Within PBEsol, the (001) surface plane of TlHgCl3 (Pnma) (t_film = 13.9 Å) is found to have an E_vac − E_VBM of 6.35 eV.
Within r2SCAN, a Sb dopant on an As site (SbAs) in Zn2Si2P3As (C2) (1 of 4 replaced) is found to have a lattice parameter a of 11.90 Å, a length of lattice vector b of 5.450 Å, a unit cell dimension c of 5.476 Å, a mean distance between the dopant and its 4 nearest neighbours of 2.530 Å and a lattice volume change on a per-atom basis of 1.651 %.
CrFeIr6 (Pmma) was studied in BEEF-vdW (remark: not the ground state), where its net magnetization equals 0.52 μ_B/atom.
WMoGe2Si2 (Amm2) was studied in PBEsol+DMFT, where its theoretical bandgap equals 0.00 eV.
Within r2SCAN, the (10-11) surface plane of V7Fe6 (R-3m) (t_film = 8.0 Å) (remark: doubtful) is found to have a surface energy γ of 2.75 J/m².
A Si dopant on a C site (SiC) in Nb2GaC MAX phase (P63/mmc) (1 of 8 replaced) was studied in r2SCAN, where its substitutional energy equals 3.33 eV.
HfZrCSb (P63mc) was studied in r2SCAN, where its near-Fermi-level density of states (DOS, window half-width ≈ 0.4 eV) equals 0.435 states/eV per atom.
Ca substituting for La in fergusonite LaNbO4 (C2/c) (1 in 4) was studied in r2SCAN, where its total spin magnetic moment of the cell equals 1 μ_B and its maximum site-projected spin moment equals 0.109 μ_B.
TiVC2 (P63/mmc) was studied in HSE06 (remark: doubtful: it includes the strain energy of another functional's geometry), where its formation energy per atom equals -0.74 eV/atom.
A Ti dopant on a Cu site (TiCu) in rhombohedral beta-CuCNS (1 of 16 replaced) was studied in LDA (remark: doubtful: it includes the strain energy of another functional's geometry), where its substitutional energy equals 1.14 eV.
A 2D sheet of Zr3TaSe8 was studied in r2SCAN, where its lattice parameter a equals 3.724 Å, its length of lattice vector b equals 12.93 Å and its thickness t measured between outermost atomic centres equals 3.211 Å.
The (100) surface plane of CoIn5 (I4/mcm) (t_film = 3.5 Å) was studied in PBEsol, where its vacuum work function equals 3.73 eV.
A Sb dopant on an Al site (SbAl) in cubic double perovskite Sr2AlTaO6 (1 of 4 replaced) was studied in r2SCAN, where its lattice parameter a equals 7.907 Å, its mean distance between the dopant and its 6 nearest neighbours equals 2.143 Å and its lattice volume change on a per-atom basis equals 4.386 %.
Within r2SCAN, a Fe dopant on a Hf site (FeHf) (13-fold site) in Hf3Te2 (I4/mmm) (1 of 15 replaced) is found to have a near-Fermi-level density of states (DOS, window half-width ≈ 0.4 eV) of 0.506 states/eV per atom, a spin polarisation in the vicinity of the Fermi level of 3.52 %, a total spin magnetic moment of the cell of 2.516 μ_B and a maximum site-projected spin moment of 3.035 μ_B.
The (101) surface plane of NaTlO2 (I41/amd) (t_film = 8.5 Å) was studied in HSE06, where its theoretical smallest direct gap equals 2.378 eV.
Within r2SCAN+rVV10, the (100) surface of Sc2SbSe (Pnma) (16.9 Å film) is found to have a vacuum work function of 4.26 eV.
Within r2SCAN, a film with its surfaces parallel to the (100) planes of NbMo2Al8 (about 14 Å thick, orientation given in the ordered crystal's axes, with cobalt in place of the outermost aluminum) (remark: doubtful: the cell isn't fully relaxed) is found to have a net magnetization of 0.17 μ_B/atom.
Within r2SCAN+rVV10, the (110) surface plane of PdNi2Sn4 (C2/m) (t_film = 11.6 Å) is found to have a near-Fermi-level density of states (DOS, window half-width ≈ 0.2 eV) of 0.546 states/eV per atom.
Within r2SCAN, Y6Ni6Al2Ga (Immm) is found to have a formation energy per atom of -0.56 eV/atom.
Within HSE06, the neutral Se vacancy (VSe) (site 2 of 2) in MgZn5Se2Te4 (P3m1) (36 atoms/cell) is found to have a theoretical largest spacing between adjacent energy levels near the Fermi level of 1.986 eV and a theoretical E_LUMO − E_HOMO of 1.986 eV.
Pd3Se (Cmcm) was studied in r2SCAN+SOC, where its near-Fermi-level density of states (DOS, window half-width ≈ 0.2 eV) equals 0.345 states/eV per atom.
An Ag dopant on a Bi site (AgBi) in Bi2Si3O9 (P63/m) (1 of 4 replaced) was studied in MS0, where its total spin magnetic moment of the cell equals 2 μ_B and its maximum site-projected spin moment equals 0.688 μ_B.
Neutral antisite Ir on the Ti sublattice (IrTi) in TiIrAl3 (Pm-3m) (30-atom supercell, elemental reference states) was studied in r2SCAN, where its defect formation energy equals -0.48 eV.
Within HSE06, a neutral P-on-N antisite in Ga4NP2As (Pmm2) (32-atom cell, from the pure elements) (remark: doubtful: it includes the strain energy of another functional's geometry) is found to have a defect formation energy of -1.22 eV.
Within r2SCAN+rVV10, BiGaO3 (Pmc21) is found to have an average electron effective mass of 0.41 m_e.
zincblende CdSe (F-43m) was studied in r2SCAN, where its theoretical largest spacing between adjacent energy levels near the Fermi level equals 1.039 eV and its theoretical E_LUMO − E_HOMO equals 1.039 eV. Experimentally, CdSe (F-43m) has a band gap of 1.67 eV (zincblende).
Within HSE06, PdAgZn2 (Fm-3m) is found to have a theoretical bandgap of 0.00 eV.
The (110) surface plane of MgLa2Y (P4mm) (t_film = 7.8 Å) was studied in HISS (remark: doubtful: it includes the strain energy of another functional's geometry), where its surface energy γ equals 0.82 J/m².
Within TASK, AcZn2PN4 (I-42m) is found to have a theoretical largest spacing between adjacent energy levels near the Fermi level of 2.505 eV and a theoretical E_LUMO − E_HOMO of 2.505 eV.
Within PBEsol, the (100) surface plane of TiAl3N4 (I4/mmm) (t_film = 8.2 Å) is found to have a surface energy γ of 1.48 J/m².
Within PET-OMat-S (machine-learned potential), MgCdS2 (Pmc21) is found to have a formation energy per atom of -1.04 eV/atom.
Within HSE06, the (001) surface plane of Sr3ZnIn (Cmcm) (t_film = 5.6 Å) is found to have a near-Fermi-level density of states (DOS, window half-width ≈ 0.2 eV) of 0.587 states/eV per atom.